Calculated properties

Calculations on Ag_Co in L21 AlFeCo2 (25% Ag) with AM05 yield a mean density of states in a window of roughly ±0.4 eV centred on EF of 0.752 states/eV per atom, an electron spin polarization in an energy window around EF of -48.36 %, a total spin magnetic moment of the cell of 9.027 Bohr magnetons and a largest local magnetic moment (spin contribution) of 2.732 Bohr magnetons.